Computed values

w-CoO(0001) with a bridging OH density of 5.7 × 10¹⁴ cm⁻² (Co native oxide model), reaction C6H11O* + H2O → C6H12O + OH* at a full inhibitor layer of 3-hexyne (bound by hexyne + H* → C6H11*; 2.8 per nm²), 10 Pa gas pressure, 1.40 nm² cell by transition-state theory on optB88-vdW//r2SCAN+rVV10 (remark: r2SCAN+rVV10 missed its lab check on layers' densities and losses; a higher saddle may lie on the way; includes a rearrangement of the surface; the top comes before the co-reactant splits; this method nearly closes the oxide's gap) => Arrhenius activation energy of the reaction from the adsorbed state at 250 °C 1.36 eV, log10 of the surface reaction rate constant relative to the adsorbed state, k in s⁻¹, T = 250 °C 0.3
clean TiN(100), reaction 2 SiC4H11O3* → SiC4H12O3* + C4H9 + SiHO3* at a full inhibitor layer of butyltrihydroxysilane (bound by Si(nBu)(OH)3 → SiC4H11O3* + ½ H2; 5.6 per nm²), simulation cell cross-section 1.78 nm² by r2SCAN+rVV10 (remark: this method missed its lab check on layers' densities and losses; other bonds change too) => kinetic barrier 3.27 eV